First-principles data

- Ta2TiPbSe8 (Cm, #8), (001)-plane biaxial strain: +0.8%: DFT (PBEsol) lattice constant a 18.77 Å, lattice constant b 5.032 Å, lattice constant c 6.851 Å, density 6.455 g/cm³, mean distance to the nearest neighbour 2.465 Å, shortest distance from Se to its first shell of neighbours 2.360 Å
- β-tin germanium (I4_1/amd, #141): DFT (r2SCAN) lattice constant a 5.129 Å, lattice constant c 2.835 Å, density 6.470 g/cm³, mean distance to the nearest neighbour 2.661 Å; vs observed: Ge (diamond cubic, Fd-3m): density = 5.323 g/cm³ (293 K)